Computed values

Cr(CO)6 adsorbed on hydroxylated monoclinic HfO2(-111), with 2.3 terminal OH and 2.3 bridging OH per nm², coverage 0.76 per nm², intact by r2SCAN+rVV10 (remark: not checked against measurements; a bond of the surface opens) => E<sub>ads</sub> (negative for stable adsorption) -1.23 eV
EtCOOH adsorbed on bare Si(100), with buckled dimers (p(2×2)), adsorbed as the whole molecule, 0.85 per square nanometre by rev-vdW-DF2//r2SCAN+rVV10 (remark: the same calculation in r2SCAN+rVV10 missed its lab check) => E<sub>ads</sub> (negative for stable adsorption) -1.47 eV
WCl<sub>5</sub> adsorbed at the bare (-111) face of monoclinic ZrO<sub>2</sub>, adsorbed as the whole molecule, 0.75 per square nanometre by HSE06-D3//r2SCAN+rVV10 (remark: not checked against measurements; at best metastable, as a reacted form is lower in r2SCAN+rVV10) => E<sub>ads</sub> (negative for stable adsorption) -3.99 eV
H<sub>2</sub>S on GaN(0001) with 75% of top Ga sites capped by NH<sub>2</sub> and 25% by NH<sub>3</sub>, adsorbed as the whole molecule, 0.95 per square nanometre by HSE06-D3//r2SCAN+rVV10 (remark: not checked against measurements; the slab has an unscreened polarization field) => E<sub>ads</sub> (negative for stable adsorption) -0.28 eV
CH3CN adsorbed on Co(0001) by optB88-vdW//rev-vdW-DF2 (remark: the same calculation in rev-vdW-DF2 missed its lab check) => adsorption energy (negative values indicate binding) -1.65 eV, formation energy referenced to gas-phase CH<sub>4</sub>, NH<sub>3</sub> and H<sub>2</sub> 1.65 eV
Ru(tmm)(CO)3 adsorbed on Ru(0001) precovered with 1.9 tmm per nm², 1.59 nm² cell, tmm: trimethylenemethane by r2SCAN+rVV10//rev-vdW-DF2 (remark: the same calculation in rev-vdW-DF2 missed its lab check on clean surfaces) => adsorption energy (negative values indicate binding) -3.79 eV
MoO<sub>2</sub>Br<sub>2</sub>/Mo(111) by optB88-vdW//rev-vdW-DF2 (remark: the same calculation in rev-vdW-DF2 missed its lab check) => adsorption energy (negative values indicate binding) -6.34 eV, formation energy relative to Mo(s), HBr(g), H<sub>2</sub>O(g) and H<sub>2</sub>(g) -7.31 eV
CHF3 adsorbed on hydroxylated α-Al2O3(0001), with 15.3 bridging OH per nm², coverage 0.73 per nm², intact by rev-vdW-DF2//r2SCAN+rVV10 (remark: not checked against measurements) => E<sub>ads</sub> (negative for stable adsorption) -0.34 eV
SiH2(NHtBu)2 adsorbed on amorphous Si3N4 with 4.3 NH2 and 4.3 NH per nm², adsorbed as the whole molecule, 0.43 per square nanometre by rev-vdW-DF2//r2SCAN+rVV10 (remark: not checked against measurements; one small patch, and a learned potential made the glass; the surface is metastable, as it has a lower form) => E<sub>ads</sub> (negative for stable adsorption) -0.82 eV
atomic N adsorbed on fluorinated wurtzite ZnO(10-10), with 11.9 F per nm², coverage 0.75 per nm² by RPBE-D3//r2SCAN+rVV10 (remark: not checked against measurements; the surface is metastable, as it has a lower form; a bond of the surface opens) => E<sub>ads</sub> (negative for stable adsorption) -1.84 eV, binding energy relative to ½ N<sub>2</sub> (negative = more stable than ½ N<sub>2</sub>) 3.22 eV
TiBr4 adsorbed on hydroxylated anatase TiO2(001), with 4.7 terminal OH per nm², coverage 0.78 per nm², intact by r2SCAN+rVV10 (remark: not checked against measurements; the real surface's reconstruction is left out) => E<sub>ads</sub> (negative for stable adsorption) -0.95 eV
EtOH adsorbed on α-cristobalite SiO2(101) with 4.9 F per nm², coverage 0.61 per nm², intact by RPA+rSE@PBEsol//r2SCAN+rVV10 (remark: not checked against measurements) => E<sub>ads</sub> (negative for stable adsorption) -0.46 eV